DFT results

At the r²SCAN+rVV10 level, a neutral N atom on P's site in clean InP(001)-2×4 with mixed dimers (2.77 nm² cell) (remark: includes a rearrangement of the surface) shows an average N–host bond length in the topmost atomic layer of 2.11 Å.